## precursor complex in the gas-phase ligand metathesis of SiF(CH$_3$)$_3$ with Al(CH$_3$)$_3$ giving Si(CH$_3$)$_4$ and Al(CH$_3$)$_2$F, singlet spin state
ωB97M-V//ωB97X-D3(BJ) results
remark: not checked against measurements
enthalpy at 298 K relative to the separated reactants: -51.5 kJ/mol

## pre-reactive complex of the abstraction Pt(CH$_3$)$_2$(CO)$_2$ + NH$_2$ → Pt(CH$_2$)(CH$_3$)(CO)$_2$ + NH$_3$ in the gas phase, S = 1/2
PBE0-D3(BJ)//ωB97X-D3(BJ) results
remark: not checked against measurements
enthalpy at 298 K relative to the separated reactants: 0.0 kJ/mol

## intermediate species in the vapor-phase ligand exchange of TiF$_4$ with Ga(CH$_3$)$_3$ producing Ti(CH$_3$)F$_3$ and Ga(CH$_3$)$_2$F, S = 0, new bonds formed and old bonds not yet broken
r²SCAN-D4//ωB97X-D3(BJ) results
remark: not checked against measurements
enthalpy at 298 K relative to the separated reactants: -7.8 kJ/mol

## reactant complex of the gas-phase abstraction W((CH3)3CN)2(N(CH3)2)2 + OH → W(CH3C(CH2)(CH3)N)((CH3)3CN)(N(CH3)2)2 + H2O, S = 1/2
ωB97M-V//ωB97X-D3(BJ) results
remark: not checked against measurements
enthalpy at 298 K relative to the separated reactants: -164.7 kJ/mol

## the reactant complex of the gas-phase ligand exchange Ga(C2H5)3 + SiH3N(CH3)2 → Ga(N(CH3)2)(C2H5)2 + SiH3CH2CH3, singlet
PW6B95-D3(BJ)//ωB97X-D3(BJ) results
remark: not checked against measurements
enthalpy at 298 K relative to the separated reactants: -61.7 kJ/mol

## precursor complex in the gas-phase ligand metathesis of Pt(CH$_2$CHCH$_2$)$_2$ with Si$_2$H$_6$ giving PtH(CH$_2$CHCH$_2$) and CH$_2$CHCH$_2$SiH$_2$SiH$_3$, singlet spin state
PBE0-D3(BJ)//ωB97X-D3(BJ) results
remark: not checked against measurements
enthalpy at 298 K relative to the separated reactants: -41.1 kJ/mol

## precursor complex in the gas-phase ligand metathesis of TaH$_3$Cl$_2$ with BH$_3$ giving TaH$_4$Cl and BH$_2$Cl, singlet spin state
ωB97M-V//ωB97X-D3(BJ) results
remark: not checked against measurements
enthalpy at 298 K relative to the separated reactants: -190.4 kJ/mol

## the reactant complex of the gas-phase insertion Ti(CH3)2Cp2 + SiH2 → Ti(SiH2CH3)(CH3)Cp2, singlet
PW6B95-D3(BJ)//ωB97X-D3(BJ) results
remark: not checked against measurements
enthalpy at 298 K relative to the separated reactants: -64.5 kJ/mol